(100) monoclinic Ru2Rh3Pt4 surface [C2/m, no. 12], 10.9 Å slab | DFT-PBEsol | WF: 5.18 eV
(100) tetragonal SrRhCoAs2 surface [I-4m2, no. 119], 3.9 Å slab | TM | WF: 4.42 eV
Cr4SnS8 [F-43m], (001) surface, 5.0 Å film | DFT-PBEsol | WF: 5.09 eV
(001) orthorhombic Mn6FeCo5 surface [Immm, no. 71], 17.8 Å slab | DFT-PBEsol | WF: 4.82 eV
(111) cubic Y6In2C surface [Fm-3m, no. 225], 22.4 Å slab | DFT-r2SCAN | WF: 3.63 eV
SrFeRhAs2 [I-4m2], (100) surface, 4.0 Å film | DFT-HSE06 | WF: 4.48 eV
(100) orthorhombic MgNb2S4 surface [Pnnm, no. 58], 14.3 Å slab | DFT-PBEsol | WF: 4.64 eV
(100) orthorhombic La6AgIn5 surface [Cmmm, no. 65], 8.2 Å slab | optPBE-vdW | WF: 3.51 eV
(001) orthorhombic Zr3CoGe2 surface [Pnma, no. 62], 5.2 Å slab | HSE12 | WF: 3.82 eV
Mg4PtCu [I422], (100) surface, 6.4 Å film | r²SCAN+D3(BJ)-ATM | WF: 3.22 eV
(110) tetragonal Hf2MnIn surface [P4/mmm, no. 123], 6.6 Å slab | DFT (LDA) | WF: 4.18 eV
(100) tetragonal SmOBr surface [P4/nmm, no. 129], 7.8 Å slab | DFT-PBEsol | WF: 5.10 eV
(110) cubic VCrRuGa surface [F-43m, no. 216], 4.2 Å slab | DFT-r2SCAN (remark: doubtful) | WF: 4.78 eV
(110) tetragonal NbW surface [P4/nmm, no. 129], 11.2 Å slab | DFT (LDA) | WF: 4.17 eV
(11-20) rhombohedral RbAu3Si surface [R3m, no. 160], 17.0 Å slab | DFT-HSE06 (remark: doubtful) | WF: 3.09 eV
(110) tetragonal Zr5C2N3 surface [I4/mmm, no. 139], 6.9 Å slab | DFT-PBEsol | WF: 2.87 eV
V3SiC [Pnma], (001) surface, 22.2 Å film | DFT-HSE06 | WF: 4.24 eV
Sc3MnC3 [Cmcm], (001) surface, 9.3 Å film | DFT-r2SCAN | WF: 3.63 eV
(10-10) hexagonal Ta2RuAl3 surface [P63/mmc, no. 194], 4.4 Å slab | HSEsol+SOC | WF: 4.00 eV
Pt2AuAg3 [P-3m1], (0001) surface, 21.2 Å film | DFT-PBEsol | WF: 5.01 eV
(100) monoclinic Hf6C3N2O surface [C2/m, no. 12], 13.7 Å slab | r²SCAN+rVV10 | WF: 2.50 eV
Ti2Pd, slab cut parallel to the (101) plane, thickness of about 12 Å, with substitution of the outermost Ti by Bi | DFT-HSE06 | WF: 4.44 eV
(110) tetragonal NbWMo3 surface [I4mm, no. 107], 4.5 Å slab | DFT-PBEsol | WF: 4.50 eV
(100) tetragonal Ti4Co surface [I4/m, no. 87], 10.5 Å slab | HISS | WF: 3.79 eV
(100) monoclinic Sc5AsTe5 surface [C2/m, no. 12], 6.0 Å slab | DFT-PBEsol | WF: 4.02 eV
Ti6CoS2 [P-62m], (10-10) surface, 5.8 Å film | DFT-PBEsol | WF: 3.81 eV
Ti4AlGeN2 [P-6m2], (11-20) surface, 7.4 Å film | DFT-r2SCAN | WF: 3.45 eV
(10-10) hexagonal Sc2S surface [P63/mmc, no. 194], 14.8 Å slab | HSEsol | WF: 2.82 eV
(110) cubic SrCaAuAg surface [F-43m, no. 216], 10.5 Å slab | MS0 | WF: 2.49 eV
NbMnFeAl [F-43m], (110) surface, 4.2 Å film | HISS (remark: doubtful) | WF: 4.46 eV
(100) tetragonal Ti2ZnSn surface [I4/mmm, no. 139], 6.0 Å slab | DFT-r2SCAN | WF: 4.02 eV
NbRuRhAl, slab cut parallel to the (110) plane, with a thickness of about 8 Å | DFT-r2SCAN | WF: 4.46 eV